zircon (ZrSiO₄), molybdenum diffusing interstitially, path: the lowest for long-range travel along one line, charge +2
functional: DFT-PBEsol
remark: the supercell may bias an open shell's anisotropy; not checked against measurements
slope of the migration barrier with tensile biaxial strain in the (001) plane: -120 meV/%
slope of the migration barrier with tensile strain under uniaxial stress along [100] (minimum over orientations): -69 meV/%
slope of the migration barrier with tensile strain under uniaxial stress along [100] (maximum over orientations): -45 meV/%